Computed values

Within PBEsol (partly with r2SCAN force constants) + T-matrix and Boltzmann transport, Na at a substitutional site (NaGe) in diamond-cubic Ge (Fd-3m) (charge -3, Na relaxed off the site, like an interstitial beside a vacancy, no free-carrier scattering) (remark: the same calculation in r2SCAN missed its lab check on dopants that give free carriers; from a small supercell, whose images affect the defect strongly; the host's gap nearly or wholly closes in this functional; rough, as an atom is too loosely held to be harmonic; sensitive to a small gap between the defect's levels) is found to have a κ_lat(300 K) at a defect concentration of 1×10¹⁷ cm⁻³ of 49.7 W/mK, a lattice thermal conductivity at 300 K for a defect concentration of 1 × 10¹⁸ cm⁻³ of 48.1 W/mK, a lattice thermal conductivity at 300 K for a defect concentration of 1 × 10¹⁹ cm⁻³ of 38.9 W/mK and a phonon thermal conductivity at 300 K and a defect density of 1 × 10²⁰ cm⁻³ of 19.6 W/mK.
Within r²SCAN, an O atom (bonded to 3 In; 2.99 Å from the defect) at an O vacancy with one H 3.5 Å away (charge -1; as H on metal; the missing O was bonded to 2 In and 1 Ga; the metals nearest to the vacant site are In at 1.7 Å, In at 1.8 Å, In at 2.1 Å, In at 3.0 Å and In at 3.6 Å) in amorphous 4:1:1 indium-gallium-zinc oxide (remark: such values missed their lab check; a learned potential made the glass; it may ionize in a larger cell; metals trap two of the electrons, and in HSE06 such forms are almost never as stable as charge +1) is found to have a NQCC C_Q for ¹⁷O of 5.58 MHz and a ηQ of 0.50.